First-principles data

## ZrRuFeSn (F-43m)
HSEsol results
calculated E_g (direct): 1.220 eV
Hill shear modulus: 131.2 GPa
Young's modulus E in the Hill approximation: 326.7 GPa
C11: 376.1 GPa
C12: 131.6 GPa
C44: 137.6 GPa

## AsPO2F6 (P-1, triclinic)
PBE0-1/3 results
calculated E_g (direct): 8.948 eV

## Mg4STe3 (Cm, monoclinic)
r2SCAN+SOC results
calculated E_g (direct): 2.321 eV

## HfLuNO2 (I2_12_12_1, orthorhombic)
r2SCANh results
calculated E_g (direct): 4.173 eV